DFT results

With r²SCAN+rVV10, we obtain for Dy₂PbTe [No. 141] a volume per atom of 29.7 Å^3/atom.
Calculations on SrIrBe [No. 129] with r²SCAN+rVV10 yield a volume per atom of 24.6 Å^3/atom.